Within hybrid DFT (HSE06), CaZrN2 [No. 166] is found to have a computed lowest direct bandgap of 2.13 eV.
Within derived from AMSET without the carriers' screening of phonons (r²SCAN's bands fitted to HSE06's, with spin-orbit coupling), and from the phonons' Boltzmann equation (r²SCAN+rVV10), Cu2GaAlTe4 [No. 82] is found to have a peak p-type ZT at 600 K with the lattice thermal conductivity scaled from 300 K of 0.242.
Within DFT (r2SCAN), Ce2FeO5 [No. 62] is found to have a largest local moment of 3.64 μ_B, a magnetisation μ_0M of 0.00 T and an energetic preference for ferromagnetism over the lowest-lying alternative ordering of -105 meV per magnetic atom.
Within r²SCAN+rVV10, CaHgO2 [No. 166] is found to have a formation energy per atom of -1.96 eV per atom.